First-principles data

compound, symmetry, case, method, work function [eV]
(11-20)-oriented Ba2YS3 surface, No. 164, 12.5-Å-thick slab, r2SCAN+rVV10, 1.86
(110)-oriented Ta4MoVC6 surface, No. 12, 8.8-Å-thick slab, SG4, 3.66
(110)-oriented ScAu2Zn surface, No. 225, 4.6-Å-thick slab, optPBE-vdW, 4.34
(010)-oriented IrCo5 surface, No. 8, 5.1-Å-thick slab, PBEsol, 4.73
(100)-oriented Mo3IrPt2 surface, No. 10, 4.9-Å-thick slab, r2SCAN, 5.16
(100)-oriented Co2Ni surface, No. 139, 3.7-Å-thick slab, r2SCAN, 4.27
SrPtAuSn2, -, "(100)-cut slab, about 9 Å thick, orientation given in the ordered crystal's axes, with germanium in place of the outermost tin", PBEsol, 4.01
(10-11)-oriented Rh2ZnSn4 surface, No. 166, 7.4-Å-thick slab, r2SCAN+D3(BJ)-ATM, 4.44